GGA-PBEsol gives V_O[0] (site 2 of 4) in monoclinic Ga2AlLi3O6 (Cm) (36 atoms per supercell, pure elements as reference) a ΔEf of 2.98 eV.
r²SCAN predicts that V_Ba[0] in cubic SnScBa2O6 (Fm-3m) (30 atoms per supercell, pure elements as reference) has a ΔEf of 10.47 eV.
DFT-LDA predicts that a neutral O interstitial in ZnGa2SnN4 (I-4) (40-atom cell, from the pure elements) (remark: doubtful: it includes the strain energy of another functional's geometry) has a ΔEf of 0.83 eV.
TM gives V_Ge[0] in monoclinic Ni3GeSi2 (P2_1/m) (24 atoms per supercell, pure elements as reference) (remark: doubtful: it includes the strain energy of another functional's geometry) a ΔEf of 1.83 eV.
r²SCAN predicts that O_i[0] in tetragonal GaZn2V (P4/mmm) (32 atoms per supercell, pure elements as reference) has a ΔEf of -1.17 eV.
r²SCAN gives Cu_Pd[0] (5-fold site) in tetragonal Al4CuPd3La2 (P-4m2) (30 atoms per supercell, pure elements as reference) a ΔEf of 1.22 eV.
DFT-LDA predicts that V_Y[0] (3-fold site) in tetragonal Y8Ge5S (I-4) (28 atoms per supercell, pure elements as reference) (remark: doubtful: it includes the strain energy of another functional's geometry) has a ΔEf of 2.41 eV.
SevenNet-0 (machine-learned potential) predicts that N_i[0] in trigonal Fe8Nb3Y (P3m1) (36 atoms per supercell, pure elements as reference) has a ΔEf of -1.76 eV.
PET-OMat-S (machine-learned potential) predicts that a neutral P-on-Hg antisite in Cs4HgP2 (R-3m) (28-atom cell, from the pure elements) (remark: doubtful) has a ΔEf of 0.22 eV.
HSE gives a neutral Se vacancy in K2HgSnSe4 (I-42m) (32-atom cell, from the pure elements) (remark: doubtful: it includes the strain energy of another functional's geometry) a ΔEf of 1.34 eV.
HSE gives V_As[0] (site 1 of 4) in trigonal ordered InP0.5As0.5 (P3m1) (48 atoms per supercell, pure elements as reference) (remark: doubtful: it includes the strain energy of another functional's geometry) a ΔEf of 2.99 eV.
GGA-PBEsol gives a neutral As-on-Cd antisite in Cs2SrCdAs2 (P-4m2) (48-atom cell, from the pure elements) a ΔEf of 1.12 eV.
MACE-MPA-0 (machine-learned potential) predicts that a neutral O interstitial in SrScPt2Zn (I-4m2) (25-atom cell, from the pure elements) has a ΔEf of -3.03 eV.
GGA-PBEsol predicts that Mg_Zn[0] in monoclinic GaZnMg6 (C2/m) (32 atoms per supercell, pure elements as reference) has a ΔEf of 0.03 eV.
r²SCAN gives V_Sn[0] (site 1 of 2) in orthorhombic Sn3InTi12 (Pmmm) (32 atoms per supercell, pure elements as reference) a ΔEf of 4.50 eV.
GGA-PBEsol gives V_Sc[0] in tetragonal Al4ScY5 (P4/mmm) (40 atoms per supercell, pure elements as reference) a ΔEf of 1.61 eV.
r²SCAN gives V_N[0] in tetragonal In2Mg4N (I4_1/amd) (28 atoms per supercell, pure elements as reference) a ΔEf of 2.36 eV.
r²SCAN gives H_i[0] in orthorhombic AuIrLa3 (Cmcm) (30 atoms per supercell, pure elements as reference) a ΔEf of -0.83 eV.
r²SCAN gives a neutral Si vacancy (site 2 of 6) in SnSi6 (C2/m) (42-atom cell, Sn-rich) (remark: doubtful) a ΔEf of 3.37 eV.
r2SCAN-L predicts that V_Sr[0] (16-fold site) in rhombohedral Pt3Sr (R-3m) (36-atom cell, Pt-rich growth conditions) (remark: doubtful: it includes the strain energy of another functional's geometry) has a ΔEf of -0.02 eV.
GGA-PBEsol gives V_Si[0] in orthorhombic Ge3Si2C3 (Fmm2) (64 atoms per supercell, pure elements as reference) a ΔEf of 2.60 eV.
SevenNet-0 (machine-learned potential) predicts that a neutral Pd vacancy (11-fold site) in CoPd5As (P4/mmm) (28-atom cell, from the pure elements) has a ΔEf of 1.30 eV.
SG4 gives a neutral Ga vacancy (site 2 of 3) in In2Ga5As2Sb5 (Imm2) (28-atom cell, from the pure elements) (remark: doubtful: it includes the strain energy of another functional's geometry) a ΔEf of 2.45 eV.
r²SCAN predicts that a neutral Hf-on-Zn antisite (site 1 of 3) in Hf4AuZn3 (Pmm2) (32-atom cell, from the pure elements) has a ΔEf of 1.53 eV.
GGA-PBEsol predicts that a neutral N interstitial in Ba4SrIn6 (P-6m2) (33-atom cell, from the pure elements) has a ΔEf of -0.69 eV.
HSE predicts that V_Ba[0] (14-fold site) in monoclinic Ag2Ba4O (P2_1/m) (28 atoms per supercell, pure elements as reference) (remark: doubtful: it includes the strain energy of another functional's geometry) has a ΔEf of 1.62 eV.
r2SCAN+SOC predicts that V_S[0] (site 2 of 2) in trigonal ordered CdS0.25Se0.75 (P3m1) (48 atoms per supercell, pure elements as reference) (remark: doubtful: it includes the strain energy of another functional's geometry) has a ΔEf of 3.24 eV.
MACE-MPA-0 (machine-learned potential) predicts that a neutral H vacancy in KH (Fm-3m) (32-atom cell, H-rich) has a ΔEf of 0.78 eV.
HSE predicts that V_Al[0] in rhombohedral Al2Pt7CaBa2 (R-3m) (48 atoms per supercell, pure elements as reference) (remark: doubtful: it includes the strain energy of another functional's geometry) has a ΔEf of 2.91 eV.
GGA-PBEsol predicts that Ga_i[0] in orthorhombic ordered In0.75Ga0.25As (Pmm2) (32 atoms per supercell, pure elements as reference) has a ΔEf of 1.95 eV.
GGA-PBEsol predicts that a neutral Ga-on-Ag antisite in Ag2Ga3Al6 (R-3m) (44-atom cell, from the pure elements) has a ΔEf of 0.30 eV.
PBEsol+D3(BJ) predicts that O_i[0] in orthorhombic CuGe2P3 (Imm2) (30 atoms per supercell, pure elements as reference) (remark: doubtful: it includes the strain energy of another functional's geometry) has a ΔEf of -1.49 eV.